First-principles data

Crystal & System & Method & Remark & Result \\
\hline
P42/nmc tetragonal Hf$_{0.5}$Zr$_{0.5}$O$_2$, Sr on 3.12% of cation sites, compensating O vacancies on 1.56% of O sites & film constrained in plane to the (111) net of the polar phase, biaxially strained by -1%, own lowest-energy orientation, alloy modeled by one Zr$_{16}$Hf$_{15}$SrO$_{63}$ SQS & PBEsol & the same calculation in r2SCAN+rVV10 missed its lab check; the tetragonal cell is distorted, and is tetragonal only on average & mean static k value at fixed strain 33.1; zero-frequency out-of-plane permittivity, strain-clamped, with the fourfold axis roughly 55° from the film normal 31.0; smallest principal component of the clamped static dielectric tensor 25.0; intermediate principal static dielectric constant (strain-clamped) 32.8; ε$_{max}$^S (static, largest principal value) 41.3 \\
orthorhombic Pca2_1 Hf$_{0.5}$Zr$_{0.5}$O$_2$ with Al and Si on 12.5% and 6.25% of the cation sites and compensating V_O on 3.12% of the O sites & fully relaxed, single Hf$_{13}$Zr$_{13}$Al$_4$Si$_2$O$_{62}$ SQS & r2SCAN & the polar phase is strongly distorted & mean static k value at fixed strain 24.6; static dielectric constant for E ∥ a (long axis), clamped cell 20.3; low-frequency dielectric constant along [010], clamped cell 26.5; static dielectric constant along the polar c axis at fixed strain 27.0 \\
polar o-HfO$_2$ with 12.5% of the cations replaced by Nd and 3.12% of the O sites left vacant as compensation & fully relaxed, single Hf$_{28}$Nd$_4$O$_{62}$ SQS & HSE06 & the polar phase is strongly distorted & mean static k value at fixed strain 24.2; static dielectric constant for E ∥ a (long axis), clamped cell 20.2; low-frequency dielectric constant along [010], clamped cell 25.4; static dielectric constant along the polar c axis at fixed strain 27.1 \\
Lu/Ta co-doped tetragonal HfO$_2$ (P42/nmc) with 3.12% Lu and 3.12% Ta on the cation sites & fully relaxed, single Hf$_{30}$LuTaO$_{64}$ SQS & r2SCAN & the same calculation in r2SCAN+rVV10 missed its lab check; the tetragonal cell is distorted, and is tetragonal only on average; the cell is held, and may deform if free; functionals disagree widely & mean static k value at fixed strain 35.5; smallest principal component of the clamped static dielectric tensor 18.8; intermediate principal static dielectric constant (strain-clamped) 35.2; ε$_{max}$^S (static, largest principal value) 52.4 \\
P42/nmc-phase HfO$_2$ whose cation sites are 12.5% Nb and whose anion sites are 6.25% N & fully relaxed, single Hf$_{28}$Nb$_4$O$_{60}$N$_4$ SQS & r2SCAN+rVV10 & this method missed its lab check; the tetragonal cell is distorted, and is tetragonal only on average & mean static k value at fixed strain 48.5; smallest principal component of the clamped static dielectric tensor 18.3; intermediate principal static dielectric constant (strain-clamped) 61.9; ε$_{max}$^S (static, largest principal value) 65.3 \\
rutile TiO$_2$ codoped with 1 B_Ti and 1 F_O per 8 f.u. & lowest-energy arrangement identified, unstressed, P1, a ≤ b in the ideal rutile setting, single-domain constant-strain response at 0 K & r2SCAN+rVV10 with PBEsol's Born charges and ε∞ & this method missed its lab check; the cell is polar, so this may be a frozen ferroelectric's response; undoped rutile TiO2 comes out much too soft & mean static dielectric constant ε$_0$ 76.0; static ε$_r$ (E ∥ a) 77.2; static κ along the b axis 80.6; static relative permittivity along the c axis 70.2 \\
perovskite SrTiO3 & (111) film clamped to the lattice of SrMoO3, space group Cc, pseudocubic axes a ≤ b ≤ c, single domain at 0 K and fixed strain & PBEsol & the same calculation in r2SCAN+rVV10 missed its lab check; functionals disagree over twofold along one direction; functionals give different space groups; the cell is polar, so this may be a frozen ferroelectric's response; omits the quantum motion that keeps real SrTiO3 non-polar & mean static dielectric constant ε$_0$ 175; out-of-plane static dielectric constant 119; static ε$_r$ (E ∥ a) 117; static κ along the b axis 187; static relative permittivity along the c axis 220 \\
Ruddlesden-Popper form of Sr$_2$TiO$_4$ & film orientation: (001), biaxial strain: 0%, SG: I4/mmm, axes: ideal RP cell, a ≤ b, T: 0 K, single domain, constant strain & LDA & the same calculation in r2SCAN+rVV10 missed its lab check & mean static dielectric constant ε$_0$ 51.1; out-of-plane static dielectric constant 18.5; static ε$_r$ (E ∥ a) 67.3; static κ along the b axis 67.3; static relative permittivity along the c axis 18.5 \\
polar orthorhombic (Pca21) HfO2 with La on 12.5% of the cation sites, Ge on 6.25% of the cation sites and compensating vacancies on 3.12% of the O sites & stress-free, one quasi-random Hf26La4Ge2O62 cell & r2SCAN+rVV10 & the polar phase is strongly distorted; the cell is held, and may deform if free & mean static k value at fixed strain 24.5; static dielectric constant for E ∥ a (long axis), clamped cell 19.4; low-frequency dielectric constant along [010], clamped cell 26.0; static dielectric constant along the polar c axis at fixed strain 28.0 \\
rutile TiO2 with 2 B for Ti and 1 O vacancy in 12 formula units & lowest arrangement found, stress-free, space group P1, the ideal rutile cell's axes a ≤ b, single domain at 0 K and fixed strain & PBEsol & the same calculation in r2SCAN+rVV10 missed its lab check; the rutile cell is partly reconstructed; the rutile cell can't hold a distortion that may lower it; the cell is polar, so this may be a frozen ferroelectric's response; undoped rutile TiO2 comes out much too soft & mean static dielectric constant ε$_0$ 83.8; static ε$_r$ (E ∥ a) 69.7; static κ along the b axis 88.0; static relative permittivity along the c axis 93.7 \\
P42/nmc tetragonal ZrO$_2$, Al on 6.25% of cation sites, compensating O vacancies on 1.56% of O sites & fully relaxed, single Zr$_{30}$Al$_2$O$_{63}$ SQS & r2SCAN & the same calculation in r2SCAN+rVV10 missed its lab check & mean static k value at fixed strain 47.1; smallest principal component of the clamped static dielectric tensor 19.1; intermediate principal static dielectric constant (strain-clamped) 46.9; ε$_{max}$^S (static, largest principal value) 75.4 \\
P42/nmc tetragonal Hf$_{0.5}$Zr$_{0.5}$O$_2$, In on 12.5% of cation sites, compensating O vacancies on 3.12% of O sites & fully relaxed, single Hf$_{14}$Zr$_{14}$In$_4$O$_{62}$ SQS & HSE06 & the same calculation in r2SCAN+rVV10 missed its lab check; the tetragonal cell is distorted, and is tetragonal only on average; the cell is held, and may deform if free; linear only in small fields; functionals disagree widely & mean static k value at fixed strain 29.9; smallest principal component of the clamped static dielectric tensor 21.1; intermediate principal static dielectric constant (strain-clamped) 31.1; ε$_{max}$^S (static, largest principal value) 37.3 \\
P42/nmc tetragonal HfO$_2$, Er on 6.25% of cation sites, compensating O vacancies on 1.56% of O sites & film constrained in plane to the (001) net of the polar phase, biaxially strained by 0%, own lowest-energy orientation, alloy modeled by one Hf$_{30}$Er$_2$O$_{63}$ SQS & PBEsol & the same calculation in r2SCAN+rVV10 missed its lab check; the tetragonal cell is distorted, and is tetragonal only on average; linear only in small fields & mean static k value at fixed strain 39.0; static permittivity normal to the film at fixed strain, with its fourfold axis in the film's plane 44.3; smallest principal component of the clamped static dielectric tensor 23.3; intermediate principal static dielectric constant (strain-clamped) 37.1; ε$_{max}$^S (static, largest principal value) 56.6 \\
P42/nmc tetragonal ZrO$_2$, Ba on 3.12% of cation sites, compensating O vacancies on 1.56% of O sites & film constrained in plane to the (111) net of the polar phase, biaxially strained by -2%, own lowest-energy orientation, alloy modeled by one Zr$_{31}$BaO$_{63}$ SQS & PBEsol & the same calculation in r2SCAN+rVV10 missed its lab check; the tetragonal cell is distorted, and is tetragonal only on average & mean static k value at fixed strain 38.5; zero-frequency out-of-plane permittivity, strain-clamped, with the fourfold axis roughly 55° from the film normal 40.6; smallest principal component of the clamped static dielectric tensor 22.0; intermediate principal static dielectric constant (strain-clamped) 43.2; ε$_{max}$^S (static, largest principal value) 50.3 \\
Mg-doped, O-deficient anatase TiO$_2$ (2 Mg_Ti + 2 V_O in 8 f.u.) & minimum-energy configuration among those examined, no residual stress, sp. gr. P21, anatase parent-cell axes (a ≤ b), monodomain at constant strain and 0 K & LDA & the same calculation in r2SCAN+rVV10 missed its lab check; the anatase cell is probably only metastable; the anatase cell is partly reconstructed & mean static dielectric constant ε$_0$ 18.4; static ε$_r$ (E ∥ a) 15.6; static κ along the b axis 17.9; static relative permittivity along the c axis 21.9 \\
HfO$_2$:Lu (6.25 cat%) in the monoclinic P21/c phase with compensating V_O on 1.56% of sites & fully relaxed, single Hf$_{30}$Lu$_2$O$_{63}$ SQS & LDA & - & mean static k value at fixed strain 17.1; smallest principal component of the clamped static dielectric tensor 14.2; intermediate principal static dielectric constant (strain-clamped) 17.8; ε$_{max}$^S (static, largest principal value) 19.4 \\